Simulation summary

HSE06 gives monoclinic SnGe4SSe4 (space group Cm, #8) a calculated largest energy gap near the Fermi level of 0.354 eV and a calculated gap between the highest occupied and lowest unoccupied levels of 0.354 eV. PET-MAD-S 1.6 (machine-learned potential) gives trigonal BaMgAu2Al2 (space group P-3m1, #164) a formation energy per atom of -0.65 eV atom⁻¹. WC predicts that neutral zirconium on the hafnium site in cubic ordered Hf0.5Zr0.5Cr2 (space group F-43m, #216) (24-atom host supercell) has a near-Fermi-level density of states (DOS, window half-width ≈ 0.4 eV) of 0.829 states/eV per atom. TPSS predicts that BaPdO3 (space group P63mc) has a CBM effective mass of 1.53 m₀. PBEsol gives trigonal HfTi2SiC4 (space group P3m1, #156) an elastic modulus C13 of 134.2 GPa, an elastic modulus C33 of 207.9 GPa, an elastic modulus C44 of 49.71 GPa, a Poisson's ratio (Hill) of 0.352, a polycrystalline longitudinal sound velocity of 6.588 km s⁻¹ and a transverse sound velocity vt of the polycrystalline aggregate of 3.149 km s⁻¹. SCAN+rVV10 gives a 2D sheet of orthorhombic ScOBr (space group Pmmn, #59) (3-layer) a conduction band minimum below the vacuum level of 3.83 eV. r2SCAN gives a neutral vacancy on the potassium sublattice (site 2 of 2) in monoclinic K2S2O5 (space group P21/m, #11) (36-atom host supercell) a mean radial displacement of the defect's first coordination shell (positive outward) of 0.184 angstrom and a largest displacement magnitude among host-lattice atoms of 0.269 angstrom. mTASK gives a 2D sheet of trigonal Ca2In2S5 (space group P-3m1, #164) (1 ML) a hole effective mass mh* harmonically averaged over directions of 0.650 m₀.